Calculated properties

Task: estimate the ωB97X-D3(BJ) result for the gas-phase ligand exchange Ru(C2H5)Cp(CO)2 + SiH3N(CH3)2 → Ru(N(CH3)2)Cp(CO)2 + SiH3CH2CH3.
Answer: internuclear separation of the reacting Ru–C bond in the first reactant 2.13 Å, Ru-C Mayer BO (reacting bond, reactant 1) 0.91, atomic charge of Ru in the first reactant from Hirshfeld population analysis 0.33 e, internuclear distance of the reacting Si–N bond in the second reactant 1.72 Å, Mayer's bond order for the reacting silicon-nitrogen bond in the second-listed reactant 1.11 and Hirshfeld charge of the silicon atom in the second reactant 0.34 e

Q: What does PBEsol give for rock-salt ZrN in Fm-3m (remark: not checked against measurements)?
A: The ρ₀ × λ, isotropic constant electron mean free path is 6.58 ×10⁻¹⁶ Ω m².

Q: What does r2SCAN give for an O vacancy that has trapped two H in amorphous Ga–Zn oxide of composition Ga:Zn = 1:1 (site mean) (remark: a learned potential made the glass; not checked against measurements)?
A: The ΔE per H for filling the vacancy from H₂(g), q = 0 (empty) → 0 (filled), EF = E_CBM (negative = favorable) is 0.05 eV and the ΔE per H for filling the vacancy from H₂(g), q = +2 (empty) → 0 (filled), EF = E_CBM (negative = favorable) is -0.32 eV.

Q: What does PBEsol (partly with r2SCAN force constants) + T-matrix and Boltzmann transport give for the point defect S_O in monoclinic gallium(III) oxide (threefold-coordinated O site with two octahedral Ga neighbors, neutral charge state, defect concentration 1×10²⁰ cm⁻³, directionally averaged) (remark: the same calculation in r2SCAN missed its lab check)?
A: The lattice thermal conductivity at 300 K with defect scattering from the mass difference only is 16.8 W/(m K) and the phonon thermal conductivity at 300 K with defect-induced force-constant changes but no mass difference is 15.9 W/(m K).

Q: What does PBEsol + dilute-defect thermodynamics give for interstitial Si in HfSi2 in Cmcm (remark: not checked against measurements)?
A: The effective defect formation energy in the stoichiometric compound at low temperature is 3.59 eV.

Task: estimate the detailed balance with unit sticking on rev-vdW-DF2 result for SiH2Br2 adsorbed on Si-terminated TaSi2(10-12) (remark: this method missed its lab check on binding energies; some starts fell apart, so it may be short-lived).
Answer: lg(k_des/s⁻¹) at T = 200 °C 6.7, lg(k_des/s⁻¹) at T = 300 °C 8.5 and lg(k_des/s⁻¹) at T = 400 °C 9.7

Q: What does PBEsol (partly with r2SCAN force constants) + T-matrix and Boltzmann transport give for the point defect Co_Ga in cubic gallium phosphide (q = -1, S = 3/2, without phonon–carrier scattering, n_def = 1×10²⁰ cm⁻³) (remark: the same calculation in r2SCAN missed its lab check on dopants that give free carriers; the defect's scattering is probably a little low; leaves out scattering by the defect's spin or reorientation; the change in the bonds probably reaches beyond the atoms calculated)?
A: The lattice thermal conductivity reduction at 300 K is 20 % and the thermal resistivity increment ΔW (300 K) is 2.6 m K/kW.

Q: What does r2SCAN give for CoSi₂ (cobalt disilicide) in Fm-3m, cubic (fluorite-type structure, in uniaxial strain normal to (100), lateral lattice held) (remark: run without spin, though a magnetic state lies lower at the highest stress; past the first instability in r2SCAN)?
A: The strain energy at 27% tensile strain is 435.2 meV atom⁻¹, the strain energy at 30% tensile strain is 511.5 meV atom⁻¹, the strain energy at 33% tensile strain is 590.8 meV atom⁻¹, the strain energy at 36% tensile strain is 672.7 meV atom⁻¹, the strain energy at 39% tensile strain is 756.7 meV atom⁻¹ and the strain energy at 42% tensile strain is 842.3 meV atom⁻¹.